Computed values

At the r2SCAN with spin–orbit coupling level, Ag2BO2F (space group No. 63) shows an intrinsic carrier concentration ni at T = 900 K of 1.7e+16 cm⁻³.
At the HSE06 with spin–orbit coupling level, Al2SiTe (space group No. 122) shows an intrinsic carrier concentration ni at T = 900 K of 9.8e+15 cm⁻³.
At the r2SCAN with spin–orbit coupling level, Y2Se2S (space group No. 63) (remark: The undoped crystal's own electrons and holes change the coefficient by 10 μV/K or more up to 10¹⁸ per cm³ at 900 K, and the second set's often at heavier doping and lower temperature too. Those values hang on the gap, and on giving electrons and holes the same relaxation time. r2SCAN usually makes a gap too narrow. HSE06 gives these bands a gap of 1.27 eV) shows an intrinsic carrier concentration ni at T = 600 K of 7.1e+15 cm⁻³ and an intrinsic carrier concentration ni at T = 900 K of 2.4e+17 cm⁻³.
According to r2SCAN with spin–orbit coupling, wurtzite-stannite HgCu2SiSe4 (remark: The undoped crystal's own electrons and holes change the coefficient by 10 μV/K or more up to 10¹⁹ per cm³ at 600 K and up to 10²⁰ at 900 K, and the second set's often at heavier doping and lower temperature too. Those values, of which some even have their sign reversed, hang on the gap, and on giving electrons and holes the same relaxation time. r2SCAN usually makes a gap too narrow. HSE06 gives these bands a gap of 1.01 eV) has an intrinsic carrier concentration ni at T = 300 K of 1.5e+16 cm⁻³, an intrinsic carrier concentration ni at T = 600 K of 8.7e+17 cm⁻³ and an intrinsic carrier concentration ni at T = 900 K of 4.9e+18 cm⁻³.
According to HSE06 with spin–orbit coupling, Al4CoLa (space group No. 51) has an intrinsic carrier concentration ni at T = 300 K of 3.8e+20 cm⁻³, an intrinsic carrier concentration ni at T = 600 K of 4.5e+20 cm⁻³ and an intrinsic carrier concentration ni at T = 900 K of 5.7e+20 cm⁻³.
At the r2SCAN with spin–orbit coupling level, Cu2ZnSiTeS3 (space group Cm) (remark: The undoped crystal's own electrons and holes change the coefficient by 10 μV/K or more up to 10¹⁸ per cm³ at 900 K, and the second set's often at heavier doping and lower temperature too. Those values hang on the gap, and on giving electrons and holes the same relaxation time. r2SCAN usually makes a gap too narrow. HSE06 gives these bands a gap of 1.84 eV) shows an intrinsic carrier concentration ni at T = 600 K of 7.7e+14 cm⁻³ and an intrinsic carrier concentration ni at T = 900 K of 7.4e+16 cm⁻³.
At the HSE06 with spin–orbit coupling level, HgCd3S4 (space group P-43m) shows an intrinsic carrier concentration ni at T = 900 K of 1.3e+15 cm⁻³.
According to HSE06 with spin–orbit coupling, ZrRu2Si (space group No. 225) has an intrinsic carrier concentration ni at T = 600 K of 1.9e+16 cm⁻³ and an intrinsic carrier concentration ni at T = 900 K of 6.4e+17 cm⁻³.
According to r2SCAN with spin–orbit coupling, Zn4RbP3 (space group No. 123) (remark: The undoped crystal's own electrons and holes change the coefficient by 10 μV/K or more up to 10¹⁹ per cm³ at 600 K and up to 10²⁰ at 900 K, and the second set's often at heavier doping and lower temperature too. Those values, of which some even have their sign reversed, hang on the gap, and on giving electrons and holes the same relaxation time. r2SCAN usually makes a gap too narrow. HSE06 gives these bands a gap of 0.96 eV) has an intrinsic carrier concentration ni at T = 300 K of 3.6e+15 cm⁻³, an intrinsic carrier concentration ni at T = 600 K of 9.2e+17 cm⁻³ and an intrinsic carrier concentration ni at T = 900 K of 7e+18 cm⁻³.
According to r2SCAN with spin–orbit coupling, PdSe (space group No. 84) (remark: The undoped crystal's own electrons and holes change the coefficient by 10 μV/K or more up to 10²⁰ per cm³ at 300 K, up to 10²¹ at 600 K and up to 10²¹ at 900 K, and the second set's often at heavier doping and lower temperature too. Those values, of which some even have their sign reversed, hang on the overlap, and on giving electrons and holes the same relaxation time. r2SCAN can close a real gap. HSE06 gives these bands a gap of 0.29 eV) has an intrinsic carrier concentration ni at T = 300 K of 5.8e+19 cm⁻³, an intrinsic carrier concentration ni at T = 600 K of 1e+20 cm⁻³ and an intrinsic carrier concentration ni at T = 900 K of 1.8e+20 cm⁻³.
According to HSE06 with spin–orbit coupling, Al2BaP2 (space group No. 14) has an intrinsic carrier concentration ni at T = 900 K of 1.6e+16 cm⁻³.
According to r2SCAN with spin–orbit coupling, La3SbN2 (space group No. 59) (remark: The undoped crystal's own electrons and holes change the coefficient by 10 μV/K or more up to 10¹⁸ per cm³ at 300 K, up to 10¹⁹ at 600 K and up to 10²⁰ at 900 K, and the second set's often at heavier doping and lower temperature too. Those values hang on the gap, and on giving electrons and holes the same relaxation time. r2SCAN usually makes a gap too narrow. HSE06 gives these bands a gap of 0.25 eV) has an intrinsic carrier concentration ni at T = 300 K of 4.9e+17 cm⁻³, an intrinsic carrier concentration ni at T = 600 K of 5.6e+18 cm⁻³ and an intrinsic carrier concentration ni at T = 900 K of 1.7e+19 cm⁻³.
According to r2SCAN with spin–orbit coupling, AgO (space group No. 88) (remark: The undoped crystal's own electrons and holes change the coefficient by 10 μV/K or more up to 10¹⁹ per cm³ at 300 K, up to 10²⁰ at 600 K and up to 10²¹ at 900 K, and the second set's often at heavier doping and lower temperature too. Those values, of which some even have their sign reversed, hang on the gap, and on giving electrons and holes the same relaxation time. r2SCAN usually makes a gap too narrow. HSE06 gives these bands a gap of 0.89 eV) has an intrinsic carrier concentration ni at T = 300 K of 2e+18 cm⁻³, an intrinsic carrier concentration ni at T = 600 K of 4.8e+19 cm⁻³ and an intrinsic carrier concentration ni at T = 900 K of 1.7e+20 cm⁻³.
At the r2SCAN with spin–orbit coupling level, PbS3 (space group P21/m) (remark: The undoped crystal's own electrons and holes change the coefficient by 10 μV/K or more up to 10¹⁸ per cm³ at 600 K and up to 10¹⁹ at 900 K, and the second set's often at heavier doping and lower temperature too. Those values hang on the gap, and on giving electrons and holes the same relaxation time. r2SCAN usually makes a gap too narrow. HSE06 gives these bands a gap of 0.60 eV) shows an intrinsic carrier concentration ni at T = 300 K of 6e+15 cm⁻³, an intrinsic carrier concentration ni at T = 600 K of 7.4e+17 cm⁻³ and an intrinsic carrier concentration ni at T = 900 K of 5.5e+18 cm⁻³.
According to HSE06 with spin–orbit coupling, AlSb has an intrinsic carrier concentration ni at T = 900 K of 6e+15 cm⁻³.
At the HSE06 with spin–orbit coupling level, CuBaSb (space group No. 194) shows an intrinsic carrier concentration ni at T = 300 K of 6.5e+18 cm⁻³, an intrinsic carrier concentration ni at T = 600 K of 1.7e+19 cm⁻³ and an intrinsic carrier concentration ni at T = 900 K of 3.6e+19 cm⁻³.
According to HSE06 with spin–orbit coupling, Sr3Si2P4 (space group No. 15) has an intrinsic carrier concentration ni at T = 900 K of 8.5e+15 cm⁻³.
According to HSE06 with spin–orbit coupling, rhombohedral Sb2Se3 has an intrinsic carrier concentration ni at T = 300 K of 3.3e+16 cm⁻³, an intrinsic carrier concentration ni at T = 600 K of 8.2e+17 cm⁻³ and an intrinsic carrier concentration ni at T = 900 K of 4.2e+18 cm⁻³.
At the r2SCAN with spin–orbit coupling level, PbSc3B (space group No. 221) (remark: The undoped crystal's own electrons and holes change the coefficient by 10 μV/K or more up to 10²¹ per cm³ at 300 K, up to 10²¹ at 600 K and up to 10²¹ at 900 K, and the second set's often at heavier doping and lower temperature too. Those values hang on the overlap, and on giving electrons and holes the same relaxation time. r2SCAN can close a real gap. HSE06 gives these bands no gap) shows an intrinsic carrier concentration ni at T = 300 K of 2.7e+20 cm⁻³, an intrinsic carrier concentration ni at T = 600 K of 4.3e+20 cm⁻³ and an intrinsic carrier concentration ni at T = 900 K of 6.2e+20 cm⁻³.
At the r2SCAN with spin–orbit coupling level, c-Zr3N4 (space group I-43d) (remark: The undoped crystal's own electrons and holes change the coefficient by 10 μV/K or more up to 10¹⁸ per cm³ at 900 K, and the second set's often at heavier doping and lower temperature too. Those values hang on the gap, and on giving electrons and holes the same relaxation time. r2SCAN usually makes a gap too narrow. HSE06 gives these bands a gap of 1.53 eV) shows an intrinsic carrier concentration ni at T = 600 K of 5.3e+15 cm⁻³ and an intrinsic carrier concentration ni at T = 900 K of 2.5e+17 cm⁻³.
According to r2SCAN with spin–orbit coupling, BiSb3Te3S3 (space group No. 8) (remark: The undoped crystal's own electrons and holes change the coefficient by 10 μV/K or more up to 10¹⁸ per cm³ at 300 K, up to 10¹⁹ at 600 K and up to 10¹⁹ at 900 K, and the second set's often at heavier doping and lower temperature too. Those values, of which some even have their sign reversed, hang on the gap, and on giving electrons and holes the same relaxation time. r2SCAN usually makes a gap too narrow. HSE06 gives these bands a gap of 0.27 eV) has an intrinsic carrier concentration ni at T = 300 K of 1.1e+17 cm⁻³, an intrinsic carrier concentration ni at T = 600 K of 1.6e+18 cm⁻³ and an intrinsic carrier concentration ni at T = 900 K of 7.1e+18 cm⁻³.
According to r2SCAN with spin–orbit coupling, ZrCaN2 (space group No. 166) (remark: The undoped crystal's own electrons and holes change the coefficient by 10 μV/K or more up to 10¹⁸ per cm³ at 900 K, and the second set's often at heavier doping and lower temperature too. Those values hang on the gap, and on giving electrons and holes the same relaxation time. r2SCAN usually makes a gap too narrow. HSE06 gives these bands a gap of 1.38 eV) has an intrinsic carrier concentration ni at T = 600 K of 2.1e+16 cm⁻³ and an intrinsic carrier concentration ni at T = 900 K of 5.9e+17 cm⁻³.
At the r2SCAN with spin–orbit coupling level, MgSb4Se7 (space group No. 12) (remark: The undoped crystal's own electrons and holes change the coefficient by 10 μV/K or more up to 10¹⁸ per cm³ at 600 K and up to 10¹⁹ at 900 K, and the second set's often at heavier doping and lower temperature too. Those values, of which some even have their sign reversed, hang on the gap, and on giving electrons and holes the same relaxation time. r2SCAN usually makes a gap too narrow. HSE06 gives these bands a gap of 0.58 eV) shows an intrinsic carrier concentration ni at T = 300 K of 1.2e+15 cm⁻³, an intrinsic carrier concentration ni at T = 600 K of 4.3e+17 cm⁻³ and an intrinsic carrier concentration ni at T = 900 K of 4.6e+18 cm⁻³.
According to r2SCAN with spin–orbit coupling, SnCdAg2S4 (space group No. 121) (remark: The undoped crystal's own electrons and holes change the coefficient by 10 μV/K or more up to 10¹⁸ per cm³ at 600 K and up to 10¹⁹ at 900 K, and the second set's often at heavier doping and lower temperature too. Those values, of which some even have their sign reversed, hang on the gap, and on giving electrons and holes the same relaxation time. r2SCAN usually makes a gap too narrow. HSE06 gives these bands a gap of 1.31 eV) has an intrinsic carrier concentration ni at T = 600 K of 5.4e+16 cm⁻³ and an intrinsic carrier concentration ni at T = 900 K of 9.2e+17 cm⁻³.